[SevenNet-0 (machine-learned potential)] Ni3Se4 (Fd-3m): isotropic shear modulus μ (Hill approximation) = 15.18 GPa, Young's modulus E in the Hill approximation = 43.34 GPa, elastic stiffness c11 = 114.1 GPa, elastic stiffness c12 = 93.17 GPa, elastic stiffness c44 = 19.48 GPa, Poisson's ratio (Hill) = 0.428
[PET-MAD-S 1.6 (machine-learned potential)] BaTiP2 (R-3m): lowest optical phonon frequency at Γ (imaginary shown as negative) = 103.9 cm^-1
[EAM (force field)] Ti2AuAg (I4/mmm): lowest optical phonon frequency at Γ (imaginary shown as negative) = 97.84 cm^-1
[r²SCAN] NbCo4Al3 (I4/mmm), -2% biaxial strain in the (001) plane: cell volume per atom = 12 Å³/atom
[PET-OMAD-S (machine-learned potential)] Mg2Cd2TeSe3 (Cm): ΔHf = -0.8 eV per atom
[CHGNet 0.3.0 (machine-learned potential)] Sr2MnWO6 (P21/c) (remark: not the ground state): bulk modulus = 109 GPa
[rVV10] TaTiCo3Al3 (Pmm2) (remark: doubtful: the cells may be in different spin or electronic states, so their differences needn't come from the stated change): ΔHf = -0.3 eV per atom
[PBEsol] YFeGa (P4/nmm), +2% biaxial strain in the (110) plane: power reflection coefficient at 589 nm = 48.63 %, 589 nm refractive index = 2.584, 193 nm refractive index = 1.591, optical constant k at λ = 193 nm = 1.890
[PBEsol] Zr3Co3Zn2Hg (Amm2), Amm2 order with 33% unlike pairs: magnetic moment per atom = 0.0 Bohr magnetons per atom
[PBEsol] RbGaHf2O6 (P4/mmm): isotropic shear modulus μ (Hill approximation) = 82.25 GPa, Young's modulus E in the Hill approximation = 209.6 GPa, elastic stiffness c11 = 303.4 GPa, elastic stiffness c12 = 104.7 GPa, elastic stiffness c13 = 46.45 GPa
[optB86b-vdW] Nb2Sn2S7Se (P3m1): density of states N(E) averaged over approximately EF ± 0.4 eV = 0.342 states/eV per atom
[PBEsol] Mn2Fe5Pd3 (P2/m) (remark: doubtful): magnetic moment per atom = 0.9 Bohr magnetons per atom
[MACE-MPA-0 (machine-learned potential)] PtCuPS2 (Cmc21): cell volume per atom = 17 Å³/atom
[HSE06+D3(BJ)] In7GaSe4S4 (P3m1), +1.5% biaxial strain in the (0001) plane: theoretical minimum direct band gap = 1.124 eV
[LDA] C14H10Br4FeS9 (P-1): magnetic moment per atom = 0.1 Bohr magnetons per atom
[HSE06] Al2S3 (I41md), on the lattice of Al2Se3: theoretical band gap Eg = 4.1 eV; vs expt.: unstrained Al2S3 (P61): band gap = 4.1 eV
[PBEsol] TaSnSi6C4Ge4 (Amm2): cell volume per atom = 16 Å³/atom
[PBEsol] InCdTiCl6 (P312): isotropic shear modulus μ (Hill approximation) = 7.21 GPa, Young's modulus E in the Hill approximation = 19.33 GPa, elastic stiffness c11 = 43.44 GPa, elastic stiffness c12 = 25.80 GPa, elastic stiffness c13 = 14.62 GPa, elastic stiffness c33 = 16.78 GPa
[r2SCAN+D3(BJ)] TiSnTaSe6 (P3m1): unit-cell parameter a = 3.626 Å, c = 18.50 Å, density = 6.474 g/cm3, average nearest-neighbor distance = 2.614 Å
[PET-OMat-S (machine-learned potential)] CaAuCd3 (I4mm): bulk modulus = 46 GPa
[LDA] YTaN2O (P4mm) (remark: doubtful: it relaxed to a cell whose proportions differ from the given one's by over 8%): lowest optical phonon frequency at Γ (imaginary shown as negative) = 98.22 cm^-1
[r²SCAN] BiO2 (C2/c), +3% biaxial strain in the (100) plane: effective mass of electrons = 0.89 m0
[PET-MAD-S 1.6 (machine-learned potential)] SnIn2Se4 (R-3m), R-3m order with 20% unlike pairs (remark: doubtful: it includes the strain energy of another functional's geometry): ΔHf = -0.6 eV per atom
[optB86b-vdW] Pd4Ag2ZnHg (P4/mmm): density of states N(E) averaged over approximately EF ± 0.2 eV = 0.259 states/eV per atom